Simulation summary

crystal	space group	system	functional	result
Li2MnTeO6	#5	-	mBEEF	maximum local spin moment 2.797 μB
HfTiGe	#157	-	SCAN+rVV10	N(E) within ~0.4 eV of EF 0.605 states/eV per atom
Sr4CaO5	I4/m	(001) surface, 7.6 Å film	N12-SX	VBM depth below vacuum 4.3 eV
AuGa	Pnma	(110) surface, 9.3 Å film	HSE06 hybrid DFT	work function Φ 4.3 eV
copper germanide	#194	-	DFT (PBEsol)	N(E) within ~0.4 eV of EF 0.271 states/eV per atom
ZrSn2S2Se4	#8	nanosheet, 2-layer slab	HSE06+D3	theoretical band gap Eg 1.1 eV
MnFe2CoPt2	#99	-	MACE-MPA-0 (machine-learned potential)	mean atomic volume 13 Å³ per atom
Zr2VCo3(10-10)	#194	t_film = 8.7 Å	DFT (PBEsol)	theoretical band gap Eg 0.0 eV